{"formula": "LiSbS", "sg": "P21/m", "case": "(010) surface, 15.2 Å film", "xc": "r²SCAN", "workfunction [eV]": 4.3}
{"formula": "MnP-type PdSi", "case": "Pt replacing Pd (Pt_Pd), on 1 of 16 sublattice sites", "xc": "GGA-PBEsol", "substitutional energy [eV]": -0.3}
{"formula": "rhombohedral hafnium carbide (Hf2C)", "sg": "R-3m", "case": "(11-20) face, 6.5 Å thick layer", "xc": "r²SCAN", "specific surface energy [J/m^2]": 2.9}
{"formula": "orthorhombic V3SiC", "sg": "Cmcm", "case": "(110) face, 8.6 Å thick layer", "xc": "HSE06", "calculated band-gap energy [eV]": 0.0}